Computed values

Ag2Al2Se3Te [C2], ε_biax = -3% in the (001) plane, all other strains zero / HSE06 hybrid DFT / calculated E_g^dir 2.400 eV
MgScIrSi [F-43m] / GGA-PBEsol (remark: without LO-TO splitting) / ω_max(Γ) 350 1/cm
Ba2SrCa3As6 [R32] / optB88-vdW / S-wave velocity of the polycrystalline material 2.435 km/s / Debye temperature (elastic) 256.1 K
CdZn2WAs4 [I-42m] / r2SCAN meta-GGA / wavenumber of the lowest-lying optical phonon at the Brillouin zone centre (negative if imaginary) 47.88 1/cm